Calculated properties

Crystal & Symmetry & Case & measured & Method & Remark & Result \\
\hline
zinc-blende Si0.5Ge0.5 & - & - & Si0.5Ge0.5 (alloy, amorphous): optical gap = 1.43 eV (film, hydrogenated a-Si,Ge:H, about 50 at.% Ge, magnetron sputtered, Tauc plot) & GGA-PBEsol & - & computed width of the largest electronic gap close to E_F 0.573 eV; computed ε(lowest unoccupied) − ε(highest occupied) 0.573 eV \\
Al2CTe & - & (11-20) slab, about 7 Å thick (on the ordered crystal's own axes), with S for the outermost Te & - & DFT-LDA & - & electron affinity (EA) 4.1 eV \\
3R-molybdenum(IV) sulfide & R3m & two-dimensional crystal, 5 layers & - & non-SCC DFTB+LJ (tight binding) & - & computed direct band gap 2.198 eV \\
sinoite (disilicon dinitride oxide) & - & - & - & DFT-LDA & - & computed VBM–CBM gap 4.8 eV \\
ScGaO3 & R-3 & (11-20) surface, 7.8 Å film & - & GGA-PBE & - & ionisation energy 6.6 eV \\
indium gallium zinc oxide & R3m & - & InGaZnO4 (R-3m): density = 6.1 g/cm³ (single crystal, epitaxial film, X-ray reflectivity) & GGA-PBE & - & cell length a 3.361 Å; c-axis lattice parameter 26.15 Å; D_calc 6.114 g/cc; mean NN distance 2.012 Å; minimum distance between any two atoms 1.940 Å \\
alpha-PtO2 & P-3m1 & sheet, 1 layer & - & r²SCAN+D3(BJ) & - & mean NN distance 2.035 Å; distance between the outermost atomic planes 1.896 Å; cell length a 3.119 Å \\
GaInSb2 & P3m1 & - & - & SevenNet-0+D3(BJ) (machine-learned potential) & - & elastic constant C44 12.43 GPa; Poisson's ratio (Hill) 0.365; hardness (Vickers, empirical estimate) 1.888 GPa \\
GeIn2Te4 & - & neutral Te vacancy (6-fold site) in a sheet, 28-atom cell & - & GGA-PBEsol & - & density of states within about 0.4 eV of the Fermi energy 0.262 states/eV per atom \\
PtCdPb intermetallic & - & (110) slab, about 9 Å thick, with Hg for the outermost Cd & - & GGA-PBE & doubtful & density of states within about 0.2 eV of the Fermi energy 0.487 states/eV per atom \\
Pb6S3Se2Te(100) surface & C2/m & 12.8 Å film & - & GGA-PBE & doubtful: it includes the strain energy of another functional's geometry & surface energy σ 0.3 J/m2 \\
Cr & Im-3m & (110) surface, 4.0 Å film & Cr (Im-3m): mean surface energy = 2.3 J/m² (solid at melting point) & GGA-PBEsol & doubtful & surface energy σ 3.5 J/m2 \\